Calculations on Ni2Cu3 in I4/mmm (+3% uniaxial strain along [110]) with MEAM (force field) yield an energy relative to the unstrained cell of 3.310 meV/atom and a uniaxial stress, positive in tension of 3.192 GPa.

With PET-MAD-S 1.6 (machine-learned potential), we obtain for GeSi₂ in Cm, No. 8 (ε_[100] = +2%, uniaxial) an energy relative to the unstrained cell of 3.440 meV/atom and a uniaxial stress, positive in tension of 2.670 GPa.

Calculations on defect chalcopyrite HgGa2Se4 in I-4 (+0.75% uniaxial strain along [001]) with CHGNet 0.3.0+D3(BJ) (machine-learned potential) yield an energy relative to the unstrained cell of 0.088 meV/atom and a uniaxial stress, positive in tension of 0.145 GPa.

With SevenNet-0 (machine-learned potential), we obtain for IrCuAl₂ in P6₃mc, No. 186 (ε_[1-100] = -2.4%, uniaxial) an energy relative to the unstrained cell of 2.613 meV/atom and a uniaxial stress, positive in tension of -2.457 GPa.

Calculations on Fe7Co4Ni3 in P4mm (+0.75% shear strain between [110] and [001]) with MACE-MPA-0 (machine-learned potential) yield an energy relative to the unstrained cell of 0.268 meV/atom and a shear stress of 0.976 GPa.

With SCAN, we obtain for LaY in P-6m2, No. 187 (biaxial ε∥ = +2.4%, (0001) plane) (remark: doubtful) an energy relative to the unstrained cell of 6.362 meV/atom.

Calculations on InGaP2 in P3m1 (+1.6% biaxial strain in the (0001) plane, other dimensions held) with PET-OMat-S (machine-learned potential) yield an energy relative to the unstrained cell of 5.867 meV/atom and a mean in-plane stress, positive in tension of 2.377 GPa.

Calculations on ordered In₀.₅Ga₀.₅N in P3m1, No. 156 (ε_[11-20] = -3%, uniaxial) with PBEsol yield an energy relative to the unstrained cell of 7.789 meV/atom and a uniaxial stress, positive in tension of -6.190 GPa.

With SevenNet-l3i5 (machine-learned potential), we obtain for ScIn₂GaO₆ in R3, No. 146 (-3.6% (0001) biaxial strain, out-of-plane dimension fixed) an energy relative to the unstrained cell of 45.36 meV/atom and a mean in-plane stress, positive in tension of -17.95 GPa.

With PET-OMat-S (machine-learned potential), we obtain for YBaCuRuO₅ in P4mm, No. 99 (biaxial ε∥ = -0.8%, (001) plane) an energy relative to the unstrained cell of 2.012 meV/atom and a mean in-plane stress, positive in tension of -3.069 GPa.

With rev-vdW-DF2, we obtain for LiAuTaCl6 in R3 (-3% uniaxial strain along [1-100], other dimensions held) an energy relative to the unstrained cell of 3.073 meV/atom and a uniaxial stress, positive in tension of -1.303 GPa.

With GFN1-xTB (tight binding), we obtain for ordered In₀.₅Ga₁.₅O₃ in R3, No. 146 (biaxial ε∥ = -0.8%, (0001) plane) an energy relative to the unstrained cell of 1.175 meV/atom and a mean in-plane stress, positive in tension of -2.161 GPa.

With PET-MAD-S 1.6 (machine-learned potential), we obtain for BC2N in P2221 (-2.4% biaxial strain in the (010) plane) an energy relative to the unstrained cell of 20.14 meV/atom and a mean in-plane stress, positive in tension of -24.03 GPa.

Calculations on InGaSSe in R3m (+0.8% biaxial strain in the (0001) plane) with MACE-MPA-0+D3(BJ) (machine-learned potential) yield an energy relative to the unstrained cell of 1.131 meV/atom and a mean in-plane stress, positive in tension of 0.854 GPa.

With PBE, we obtain for ordered In₀.₅Al₁.₅O₃ in R3, No. 146 (biaxial ε∥ = +1.5%, (10-10) plane) an energy relative to the unstrained cell of 4.700 meV/atom and a mean in-plane stress, positive in tension of 5.378 GPa.

With MACE-MPA-0 (machine-learned potential), we obtain for Mg₃Cd₃Zn₂O₈ in Pmm2, No. 25 (biaxial ε∥ = -3%, (001) plane) an energy relative to the unstrained cell of 15.57 meV/atom and a mean in-plane stress, positive in tension of -7.555 GPa.

Calculations on a sheet of WSSe (-1.5% biaxial strain in its plane) with Stillinger-Weber (force field) yield an energy relative to the unstrained cell of 6.515 meV/atom and a mean in-plane stress, positive in tension of -2.417 N/m.

Calculations on HfZrTi2N4 in Pmmm (+2.4% biaxial strain in the (100) plane, other dimensions held) with SevenNet-l3i5 (machine-learned potential) yield an energy relative to the unstrained cell of 23.11 meV/atom and a mean in-plane stress, positive in tension of 13.45 GPa.

Calculations on ordered Mg₀.₅Zn₀.₅ in P-6m2, No. 187 (biaxial ε∥ = +1.5%, (0001) plane) with PET-MAD-S 1.6 (machine-learned potential) yield an energy relative to the unstrained cell of 2.432 meV/atom and a mean in-plane stress, positive in tension of 1.395 GPa.

Calculations on InGa₂AlO₆ in R3, No. 146 (biaxial ε∥ = +1%, (0001) plane) with SevenNet-0 (machine-learned potential) yield an energy relative to the unstrained cell of 2.516 meV/atom and a mean in-plane stress, positive in tension of 3.839 GPa.

Calculations on Fe₂CoPd in P4/mmm, No. 123 (biaxial ε∥ = -3.6%, (001) plane) with PET-OMat-S (machine-learned potential) yield an energy relative to the unstrained cell of 9.934 meV/atom and a mean in-plane stress, positive in tension of -3.101 GPa.

Calculations on β-MoSi₂ in P6₂22, No. 180 (+3.6% (0001) biaxial strain, out-of-plane dimension fixed) with PBEsol yield an energy relative to the unstrained cell of 48.40 meV/atom and a mean in-plane stress, positive in tension of 14.89 GPa.

Calculations on Ag₂CuSn in Pm, No. 6 (biaxial ε∥ = -1.2%, (001) plane) with PBEsol (remark: doubtful) yield an energy relative to the unstrained cell of 1.418 meV/atom.

Calculations on Pd3AuCu4 in Pmm2 (-3% uniaxial strain along [001], other dimensions held) with EAM (force field) yield an energy relative to the unstrained cell of 8.628 meV/atom and a uniaxial stress, positive in tension of -6.944 GPa.